Simulation summary

[derived from HSE06, and from the study of self-trapping (r2SCAN, with the carrier's self-interaction removed)] K3ScV2O8 (space group P-3m1): calculated bandgap minus the depth of the self-trapped hole (STH) level = 3.15 eV
[derived from HSE06, and from the study of self-trapping (r2SCAN, with the carrier's self-interaction removed)] ceria (CeO2) (space group Fm-3m): calculated bandgap minus the depth of the self-trapped hole (STH) level = 2.76 eV
[derived from HSE06, and from the study of self-trapping (r2SCAN+rVV10, with the carrier's self-interaction removed)] Cs3Sc2I2Cl7 (space group C2/c): calculated bandgap minus the depth of the self-trapped hole (STH) level = 2.59 eV